Crystal & Symmetry & Functional & Remark & Result \\
\hline
tetragonal CaLiBi & P4/nmm, tetragonal & LAK & - & calculated smallest direct gap 0.955 eV \\
rhombohedral Ca2OsBiO6 & R-3, rhombohedral & HSE12 & doubtful: the result may have an error that comes from the set-up or the analysis & onset of strong absorption (10 per μm) 3.342 eV; reflectance at 589 nm 17.18 %; refractive index at 589 nm 2.416; extinction coefficient at 589 nm 0.000; refractive index at 193 nm 2.095; extinction coefficient at 193 nm 0.825 \\